| Compound | System | Method | Remark | Adsorption energy (negative if bound) [eV] |
|---|---|---|---|---|
| Mo(N(CH3)2)4 adsorbed on Mo(321) precovered with 5.4 CH3 per nm² | simulation cell of 1.67 nm² in the surface plane | rev-vdW-DF2 | this method missed its lab check on clean surfaces; the layer rearranges into a higher form than its reference, and a lower one may exist; the search may have missed a lower arrangement of the layer | -2.22 |